Calculated properties

Q: What does r2SCAN+rVV10 give for the reaction O-H* + HfCp(OMe)3 → O-Hf(C5H5)(OMe)2* + MeOH (HfCp(OMe)3 = (cyclopentadienyl)trimethoxohafnium) at a full inhibitor layer of bis(dimethylamino)dimethylsilane (bound by SiMe2(NMe2)2 + H* → SiC4H12N* + C2H7N; 1.7 per nm²), less one molecule per cell, on amorphous HfO2 with 6.7 OH per nm² (1.19 nm² cell) (remark: one patch of a glass that a learned potential made)?
A: The Bader atomic charge of the Hf atom taking part in the reaction, at the transition state is 2.54 e.